HISS run on Al₃Cu₂Rh [P3̄m1], (112̄0) facet, 8.4 Å film (remark: doubtful: it includes the strain energy of another functional's geometry) finished: E_surf = 1.48 J/m²
DFT-PBEsol run on ordered K₀.₅Li₀.₅Br [Cmcm], (0 1 0) facet, 7.2 Å film finished: E_surf = 0.23 J/m²
MS1 run on Sr6N2OF3 [C2/m], (010) surface, 5.6 Å film (remark: doubtful: it includes the strain energy of another functional's geometry) finished: E_surf = 0.91 J/m²
DFT (r2SCAN) run on ZrGe [Pnma], (110) surface, 5.1 Å film finished: E_surf = 1.48 J/m²
DFT (r2SCAN) run on K2IrCl2Br4 [C2/m], (001) surface, 5.8 Å film finished: E_surf = 0.09 J/m²
MACE-MPA-0 (machine-learned potential) run on CuPt₂Zn [R3̄m], (112̄0) facet, 5.5 Å film finished: E_surf = 1.51 J/m²
PET-OMat-S (machine-learned potential) run on CN₂NbTi₂ [I4mm], (1 1 0) facet, 10.7 Å film finished: E_surf = 1.15 J/m²
r2SCAN+SOC run on Mg₂Pd₃Pt [Cmmm], (1 0 0) facet, 6.0 Å film (remark: doubtful: it includes the strain energy of another functional's geometry) finished: E_surf = 1.62 J/m²
DFT (r2SCAN) run on ordered Ga₀.₄Al₀.₆P₀.₂As₀.₈ [Imm2], (0 1 0) facet, 8.0 Å film finished: E_surf = 0.82 J/m²
DFT-PBEsol run on BCCuY [P4/nmm], (1 0 0) facet, 7.1 Å film finished: E_surf = 2.15 J/m²
hybrid DFT (HSE06) run on MoTaW [I4mm], (1 0 0) facet, 12.7 Å film (remark: doubtful: it includes the strain energy of another functional's geometry) finished: E_surf = 4.05 J/m²
DFT (r2SCAN) run on OSc₂ [P3̄m1], (112̄0) facet, 8.0 Å film finished: E_surf = 1.27 J/m²
DFT-PBEsol run on MgHN [Ama2], (110) surface, 3.5 Å film finished: E_surf = 0.97 J/m²
PET-OMAD-S (machine-learned potential) run on Pt₄V [I4/m], (1 1 0) facet, 4.3 Å film finished: E_surf = 2.45 J/m²
hybrid DFT (HSE06) run on Co₃FeNi₂ [C2/m], (1 1 0) facet, 9.6 Å film (remark: doubtful: it includes the strain energy of another functional's geometry) finished: E_surf = 2.09 J/m²
HISS+SOC run on AgFeSc₂ [P4/mmm], (1 1 0) facet, 8.8 Å film (remark: doubtful: it includes the strain energy of another functional's geometry) finished: E_surf = 1.83 J/m²
DFT-PBEsol run on Ag₃Cl₄Li [I4̄2m], (1 0 0) facet, 11.6 Å film finished: E_surf = 0.23 J/m²
MEAM (force field) run on Mn4Co3Ni [P4/mmm], (110) surface, 8.0 Å film finished: E_surf = 1.50 J/m²
HISS run on C₃Si₂W [Imm2], (0 1 0) facet, 14.3 Å film (remark: doubtful: it includes the strain energy of another functional's geometry) finished: E_surf = 1.31 J/m²
DFT (r2SCAN) run on Ge₂Ir₂La [P4/nmm], (1 0 0) facet, 8.5 Å film finished: E_surf = 1.37 J/m²
MS-PBEl run on BaCuSn₂ [Cmcm], (0 0 1) facet, 6.9 Å film (remark: doubtful: it includes the strain energy of another functional's geometry) finished: E_surf = 0.73 J/m²
DFT (r2SCAN) run on CoCuTi₆ [I4/mmm], (1 0 0) facet, 8.4 Å film finished: E_surf = 1.91 J/m²
hybrid DFT (HSE06) run on ordered MgSe₀.₅Te₀.₅ [P4/mmm], (1 1 0) facet, 14.3 Å film finished: E_surf = 0.20 J/m²
DFT-PBEsol run on Nb3WMo6 [P21/m], (010) surface, 9.0 Å film finished: E_surf = 3.01 J/m²